Computed values

Task: estimate the r2SCAN result for a free-standing (11-20) slab, 0.41 nm thick, of osmium (P63/mmc) (at 300 K, for charge transport in the [0001] direction in a slab of 3 atomic planes) (remark: not checked against measurements; magnetic here, unlike the bulk, perhaps spuriously; functionals differ widely on its moments; another spin state competes).
Answer: width-normalised Sharvin conductance G_Sh/W 3.95 G₀/nm, Sharvin conductance per unit area 0.745 ×10¹⁵ S/m², per-area ballistic conductance ratio (G/A)/(G/A)_bulk 0.518, relative conductivity σ/σ_bulk (constant-τ approximation, same τ for both) 0.258 and percentage of ballistic conductance from the spin channel that dominates transport 50 %

Task: estimate the r²SCAN+rVV10 result for Ta(NMe2)5 adsorbed on Ru(0001), with a full layer of H in fcc hollows (coverage 0.99 per nm², intact) (remark: not checked against measurements; at best metastable, as a reacted form is lower in r2SCAN+rVV10).
Answer: adsorption energy (negative if bound) -1.05 eV

Q: What does CCSD(T)//ωB97X-D3(BJ) give for the gas-phase protolysis NbCl5 + HI → NbCl4I + HCl (remark: the same calculation in ωB97M-V missed its lab check on activation energies; its basis overbinds saddles with such heavy atoms, so the barrier is probably too low)?
A: The enthalpy barrier at 298 K with respect to the free reactants on the singlet potential energy surface is 22.2 kJ/mol.

Task: estimate the vdW-DF2 result for B2H6 adsorbed on bare Ni(111) (coverage 1.20 per nm², intact) (remark: the same calculation in r2SCAN+rVV10 missed its lab check; at best metastable, as a reacted form is lower in r2SCAN+rVV10).
Answer: adsorption energy (negative if bound) -0.22 eV

Task: estimate the HSE06 result for v(In) in bixbyite indium(III) oxide (In sublattice position coordinated by 6 O atoms, mean separation 2.19 Å, total spin magnetization 1 μB (charge state 0), 0 μB (charge state -1)) (remark: one charge is never the lowest (negative U); a lower electronic state was found; the host also self-traps holes; such energies were too low in their lab check).
Answer: E_em for hole capture at q = -1 (vertical, if radiative) 0.73 eV

Task: estimate the r2SCAN result for O(i) in ruthenium monosilicide (Pm-3m) (p(H2O) = p(H2) = 1 bar, assuming no compound formation) (remark: not checked against measurements).
Answer: log₁₀ c_eq (dissolved O atoms per host atom, T = 100 °C) -55.1, log₁₀ c_eq (dissolved O atoms per host atom, T = 400 °C) -31.1 and log₁₀ c_eq (dissolved O atoms per host atom, T = 800 °C) -19.8

Q: What does DD-RSH-CAM give for interstitial K in β-Ga2O3 (C2/m)?
A: The distance between K and its nearest neighbor O in the +1 charge state is 2.17 Å.

Task: estimate the HSE06 on r²SCAN geometries result for an O atom (bonded to 4 Zn; 3.66 Å from the defect) at interstitial H (charge -1; as a hydroxyl; nearest metals Zn at 2.3 Å, Ga at 2.3 Å, In at 2.6 Å, In at 2.8 Å and In at 2.8 Å) in InGaZnO4 (amorphous, low density, 4.75 g/cm³) (remark: such values missed their lab check; a learned potential made the glass; it may ionize in a larger cell; metals trap two of the electrons, and in HSE06 such forms are almost never as stable as charge +1; includes a lasting rearrangement of the glass).
Answer: ¹⁷O NMR quadrupolar coupling parameter C_Q -2.53 MHz